[PBEsol+D3(BJ)] sodium sulfide in P63/mmc, at 2 GPa: calculated band gap = 2.1 eV